DFT-PBE predicts that W2N in I41/amd (on the lattice of Ti2N) has an electronic density of states near the Fermi level (within about 0.2 eV) of 0.721 states/eV per atom.

PET-OMAD-S (machine-learned potential) gives WC-type HfS in P-6m2 a modulus of rigidity (Hill average) of 105.9 GPa, a VRH-averaged elastic modulus E of 259.6 GPa, a C11 of 256.9 GPa, a C12 of 89.35 GPa, a C13 of 103.8 GPa and a C33 of 322.6 GPa.